[rVV10] trigonal Hf2S3Te (No. 156): average volume per atom = 24.5 Å³ per atom
[DFT (PBEsol)] Zr6CuZn (Pm-3): average volume per atom = 19.6 Å³ per atom